{"formula": "Rb3Dy2BiTe6", "sg": "C2/m", "xc": "r²SCAN+rVV10", "cell volume per atom [Å^3/atom]": 37.2}